Computed values

compound, space group, system, method, remark, result
Hf2MoPd, P4/mmm, "(110) slab, slab thickness = 9.3 Å", MS1, -, D(E) averaged from about 0.2 eV below to about 0.2 eV above EF 0.984 states/eV per atom
LiSrBi, P4/nmm, -, PET-OMAD-S (machine-learned potential), -, shear modulus (VRH average) 21.42 GPa; Young's modulus (Voigt–Reuss–Hill average) 52.22 GPa; elastic modulus C11 63.98 GPa; elastic modulus C12 14.26 GPa; elastic modulus C13 20.24 GPa; elastic modulus C33 43.57 GPa
HgZn2Te3, Pm, "Ga substituting for Zn (site 4 of 4), 1 in 8", PBEsol+D3, doubtful: it includes the strain energy of another functional's geometry, energy of substitution 0.30 eV
Zr4Ru5Ga, P4/mmm, "neutral zirconium antisite on the ruthenium site (site 1 of 3), 40-atom supercell, referenced to the pure elements", r2SCAN meta-GGA, -, defect formation enthalpy ΔHf 3.17 eV
La3CSb, Pm-3m, "yttrium-on-lanthanum substitution, substitution level 1/24", SCAN+rVV10, -, D(E) averaged from about 0.4 eV below to about 0.4 eV above EF 0.665 states/eV per atom
4H(b)-TaSe2, -, -, r2SCAN+D3(BJ), -, D(E) averaged from about 0.4 eV below to about 0.4 eV above EF 0.530 states/eV per atom
Sr2Pd4InAs3, C222, "Cd substituting for Pd (site 1 of 3), 1 in 12", HSE06 hybrid DFT, -, D(E) averaged from about 0.4 eV below to about 0.4 eV above EF 0.390 states/eV per atom
SiO2, P6322, "sodium-on-silicon substitution, substitution level 1/12", HSE06 hybrid DFT, -, net spin magnetization integrated over the cell 3 Bohr magnetons; maximum atom-resolved spin moment 0.712 Bohr magnetons
MnRh2Al3, P4/mmm, "(101) slab, slab thickness = 11.2 Å", r2SCAN meta-GGA, doubtful, work function Φ 4.09 eV
wurtzite InSb, P63mc, "Ir substituting for In, 25% Ir", optB88-vdW, -, theoretical occupied-unoccupied gap 0.000 eV
Co3Ga2Ge2, Immm, "(100) slab, slab thickness = 9.7 Å", HSE06 hybrid DFT, -, D(E) averaged from about 0.2 eV below to about 0.2 eV above EF 0.433 states/eV per atom
Sc3Cu2Zn3, P-62m, -, vdW-DF-C09, -, D(E) averaged from about 0.4 eV below to about 0.4 eV above EF 0.809 states/eV per atom
cubic Laves phase TiCo2, -, "lead-on-titanium substitution, substitution level 1/8", HSE06 hybrid DFT, -, D(E) averaged from about 0.4 eV below to about 0.4 eV above EF 0.834 states/eV per atom
Mg6ZnGa, I4/mmm, "thallium-on-gallium substitution, substitution level 1/5", optB88-vdW, doubtful: it includes the strain energy of another functional's geometry, energy of substitution 0.43 eV
TiCuAl2, R-3m, -, r2SCAN meta-GGA, -, D(E) averaged from about 0.2 eV below to about 0.2 eV above EF 0.741 states/eV per atom
Nb2W2Mo, Fmm2, "(010) slab, slab thickness = 4.5 Å", DFT (PBEsol), -, work function Φ 4.58 eV
BeHgS2, I-42d, -, MACE-MPA-0+D3(BJ) (machine-learned potential), -, bulk modulus B0 79 GPa
Ti3VC2N2, C2/m, -, HSE06 hybrid DFT, doubtful: it includes the strain energy of another functional's geometry, formation energy from the elements -1.27 eV atom⁻¹
PdIn6, P4/mmm, "neutral indium antisite on the palladium site, supercell size: 28 atoms, chemical potential limit: Pd-rich", SevenNet-0 (machine-learned potential), -, defect formation enthalpy ΔHf 1.69 eV
ordered Hf0.5Ti0.5Te1.5Se0.5, P1, -, r2SCAN+D3(BJ), -, volume 27.9 Å3/atom
MoNi2Si3, R3m, "niobium-on-molybdenum substitution, substitution level 1/4", PET-OMat-S (machine-learned potential), -, energy of substitution -0.81 eV
GaGeSe, R-3m, "sheet, 1 layer", HISS, -, theoretical Eg (direct) 1.694 eV
V5Ge, Cmmm, "(100) slab, slab thickness = 10.3 Å", BLYP, -, work function Φ 3.99 eV
NiAgIn2, Imm2, -, r2SCAN meta-GGA, -, volume 18.8 Å3/atom
Ti2NbZn3, P4/mmm, "Ta substituting for Ti, 1 in 8", r2SCAN+D3(BJ), -, D(E) averaged from about 0.4 eV below to about 0.4 eV above EF 0.746 states/eV per atom
SrAg3Ga, I4mm, "neutral native gallium interstitial, 25-atom supercell, referenced to the pure elements", r2SCAN meta-GGA, -, defect formation enthalpy ΔHf 0.52 eV
Sc2Pd3Sn2, R3m, "(11-20) slab, slab thickness = 4.5 Å", DFT-LDA, -, D(E) averaged from about 0.2 eV below to about 0.2 eV above EF 0.595 states/eV per atom
Ag4SbAs3Se4, Pm, -, WC, -, theoretical band gap 0.00 eV
Rh2Sn, Pnma, "(110) surface, 10.0 Å film", rev-vdW-DF2, doubtful: it includes the strain energy of another functional's geometry, specific surface energy 1.70 J/m^2
EuRu2As2, -, "(101) thin film, roughly 8 Å in thickness, outermost As sites occupied by Si", HSE06 hybrid DFT, -, work function Φ 4.61 eV
ordered Ge0.5Si6.5C, Cm, "neutral carbon antisite on the silicon site (site 6 of 10), 32-atom supercell, referenced to the pure elements", r2SCAN meta-GGA, -, defect formation enthalpy ΔHf 1.08 eV
ordered HfSb0.25As0.25P0.5, P-6m2, "(11-20) slab, slab thickness = 3.7 Å", r2SCAN meta-GGA, -, specific surface energy 1.19 J/m^2